Calculations on LiCu4As2 in R-3m with DFT (r2SCAN) yield a magnetization M of 0.00 Bohr magnetons per atom. With DFT (PBEsol), we obtain for Ta3As2O10F in C2 a magnetization M of 0.00 Bohr magnetons per atom. Calculations on Tl3CrCl5 in P4/mbm with r2SCAN+U+rVV10 yield a magnetization M of 0.00 Bohr magnetons per atom. With r2SCAN+rVV10, we obtain for Na2CoO3 in Cmc21 a magnetization M of 0.00 Bohr magnetons per atom. Calculations on Co(OH)Cl in P63mc with r2SCAN+rVV10 yield a magnetization M of 0.75 Bohr magnetons per atom. Calculations on Fe2Cr5S8 in P-3m1 with DFT (PBE) yield a magnetization M of 0.58 Bohr magnetons per atom. Calculations on Mg(OH)2·H2O in C2 with rev-vdW-DF2 yield a magnetization M of 0.00 Bohr magnetons per atom. With DFT (r2SCAN), we obtain for AgCdAs in F-43m a magnetization M of 0.00 Bohr magnetons per atom. Calculations on BaHgO2 in P63/mmc with r2SCAN+rVV10 yield a magnetization M of 0.00 Bohr magnetons per atom. Calculations on TiSiAs in Pnma with r2SCAN+rVV10 yield a magnetization M of 0.00 Bohr magnetons per atom. Calculations on CoAlO3 in R-3 with DFT (r2SCAN) yield a magnetization M of 0.00 Bohr magnetons per atom. With DFT (r2SCAN), we obtain for Cu2FeVO4 in P21/m a magnetization M of 0.00 Bohr magnetons per atom. Calculations on CoVO3 in C2/m with DFT (r2SCAN) yield a magnetization M of 0.00 Bohr magnetons per atom. Calculations on TiV(BO3)2 in R-3 with DFT (r2SCAN) yield a magnetization M of 0.30 Bohr magnetons per atom. With r2SCAN+U, we obtain for LuCrF5 in P4/m a magnetization M of 0.00 Bohr magnetons per atom. With r2SCAN+rVV10, we obtain for B8Se12S3I6 in P63/m a magnetization M of 0.00 Bohr magnetons per atom.